Simulation summary

Q: What does r2SCAN with HSE06 band edges give for B vacancy in CaSi(BO3)2 (space group R-3)?
A: The emission width at 300 K (electron capture at charge -1) is 0.70 eV.

Q: What does r2SCAN+U give for a (112) slab of CoMgBaF₆ (space group C2/c, monoclinic) (terminated by 4 F, with MgCo beneath, from the bulk band edges)?
A: The electron affinity is 2.3 eV.

Task: estimate the DFT-r2SCAN result for a (010) slab of olivine-type ZnNa₂Cl₄ (terminated by half a layer of Na, with Cl beneath, from the bulk band edges).
Answer: ionization potential 7.5 eV

Q: What does r2SCAN+rVV10 with HSE06 band edges give for Mg on the Mo site (MgMo) in 2H-MoS₂ (under the most favorable growth conditions for the defect) (remark: further charges may be stable)?
A: The formation energy with Fermi level at valence band top (charge +1) is 4.37 eV, the formation energy with Fermi level at valence band top (charge 0) is 3.93 eV, the formation energy with Fermi level at valence band top (charge -1) is 4.26 eV and the formation energy with Fermi level at valence band top (charge -2) is 5.15 eV.